Compound  Symmetry  System  Functional  Remark  Result
Nb₃W₄Mo₄  -  (100)-oriented slab, around 14 Å in thickness, indices relative to the ordered structure's axes, outermost W exchanged for Ta  HISS  -  calculated bandgap 0.00 eV
TiSnSSe3  Cm  sheet, 1 layer  SG4  -  density of states within about 0.2 eV of the Fermi energy 0.239 states/eV per atom
PtGaGe  F-43m  (110) surface, 6.3 Å film  DFT (LDA)  doubtful: it includes the strain energy of another functional's geometry  E_surf 1.24 J m⁻²
CdI2-type tin(IV) selenide  -  Mo_Sn, 1 in every 9 substituted  rev-vdW-DF2  doubtful: it relaxed to a cell whose proportions differ from the given one's by over 8%  energy of substitution 0.38 eV